Crystal, Space group, System, Method, Remark, Result
Ti2Cu3Ag3, "Pmm2, No. 25", -, DFT-r2SCAN, -, volume 15 Å³/atom
Ag2CuAl4, "R3m, No. 160", (0001)-plane biaxial strain: -3%, DFT (LDA), doubtful, energy relative to the unstrained cell 16.21 meV/atom
Cs3NbO4, "Imm2, No. 44", "+1.5% (001) biaxial strain, out-of-plane dimension fixed", DFT-r2SCAN, doubtful, hole mass (harmonic mean over directions) 5.162 m_e
C4H9P7, P21/m, -, rVV10, -, density of states within about 0.4 eV of the Fermi level 0.091 states/eV per atom
Fe7Ru, "Fm-3m, No. 225", -, DFT-PBEsol, -, calculated band gap 0.0 eV
TaNi2Al5, "I4/mmm, No. 139", under 6 GPa, HISS+SOC, -, volume 13 Å³/atom
Hf4CO, "Cmmm, No. 65", -, DFT-PBEsol, -, volume 15 Å³/atom
Al2GeSe, "I-42d, No. 122", under 4 GPa, GW (G0W0@PBEsol), -, calculated smallest direct gap 1.902 eV
Mg2SSe, "I-42d, No. 122", -, PET-OMat-S (machine-learned potential), -, volume 25 Å³/atom
Be2Cd3SSe4, "Imm2, No. 44", -, DFT-r2SCAN, -, lowest optical phonon at the zone centre (negative if imaginary) 40.58 cm⁻¹
CdSnSSe, "P6_3mc, No. 186", -, MS0, doubtful: it includes the strain energy of another functional's geometry, formation energy -0.3 eV/atom
HfV2WO10, "P4, No. 75", under 5 GPa, DFT-r2SCAN, -, volume 12 Å³/atom
CdZn5, "Cmmm, No. 65", -, MACE-MPA-0 (machine-learned potential), -, lowest optical phonon at the zone centre (negative if imaginary) 40.61 cm⁻¹
C4H12Br4FeP, "F-43m, No. 216", -, rVV10, -, lowest optical phonon at the zone centre (negative if imaginary) 39.46 cm⁻¹
CuAu-type NbIr, -, [001] axis strained uniaxially by -2%, SCAN, -, density of states within about 0.2 eV of the Fermi level 0.751 states/eV per atom; mean Fermi velocity 6.409 10⁵ m/s
6H hexagonal perovskite Ba3SrTa2O9, -, "+2.4% (0001) biaxial strain, out-of-plane dimension fixed", DFT-HSE06, -, calculated band gap 5.6 eV
BaCu4Se3, "Cmcm, No. 63", "+3% (100) biaxial strain, out-of-plane dimension fixed", DFT-PBEsol, -, calculated band gap 0.0 eV
KRhF6, "R-3, No. 148", (10-10)-plane biaxial strain: +2%, DFT-HSE06, -, largest spin moment on one atom 1.360 μB
URhGa, "P-62m, No. 189", -, DFT-PBEsol, -, volume 18 Å³/atom
Nb2MoSe2Te4, "P3m1, No. 156", -, r2SCAN-L, -, density of states within about 0.2 eV of the Fermi level 0.744 states/eV per atom
La3LuCo4Sn2, "Amm2, No. 38", -, PET-OMat-S (machine-learned potential), -, lowest optical phonon at the zone centre (negative if imaginary) 45.98 cm⁻¹
CrPt4, "I4/m, No. 87", -, SevenNet-l3i5 (machine-learned potential), not the ground state, lowest optical phonon at the zone centre (negative if imaginary) 67.55 cm⁻¹
La3NiN3, P4/mmm, -, MACE-MPA-0 (machine-learned potential), -, lowest optical phonon at the zone centre (negative if imaginary) 72.37 cm⁻¹
Ag2Bi2ZrO4Se2, I4/mmm, -1.5% biaxial strain in the (001) plane, DFT-r2SCAN, -, onset of strong absorption (10 per μm) 1.738 eV; reflectance at 589 nm 31.68 %; refractive index at 589 nm 3.332; refractive index at 193 nm 1.859; extinction coefficient at 193 nm 1.738